Simulation summary

Task: estimate the SevenNet-0 (machine-learned potential) result for ordered Ba0.5Sr0.5NbO3 (P4/mmm, no. 123).
Answer: volume 14.0 Å³/atom

Task: estimate the MACE-MPA-0 (machine-learned potential) result for a sheet of ZrSn3S8 (+1.5% in-plane uniaxial strain perpendicular to the shortest lattice vector, other dimensions fixed).
Answer: energy relative to the unstrained cell 1.902 meV/atom and uniaxial stress, positive in tension 0.992 N/m

Q: What does PET-OMat-S (machine-learned potential) give for PdAu2CdZn4 (R-3m)?
A: The volume is 16.2 Å³/atom.

Q: What does GGA-PBEsol give for CSi3 (P3m1, no. 156) (+1.2% [0001] uniaxial strain)?
A: The mean transverse strain is -0.747 %.

Q: What does PBE+U give for LiGd5Te8 (I-4)?
A: The volume is 29.7 Å³/atom.

Task: estimate the r2SCAN meta-GGA result for TaIr2WO8 (Cmm2).
Answer: density of states within about 0.4 eV of the Fermi level 0.240 states/eV per atom

Q: What does PBE+U give for K2NiCrF7 (Imma)?
A: The net moment is 0.46 μB/atom.

Task: estimate the GGA-PBE result for orthorhombic distrontium silicide (-1.5% (010) biaxial strain).
Answer: energy relative to the unstrained cell 2.972 meV/atom and mean in-plane stress, positive in tension -0.795 GPa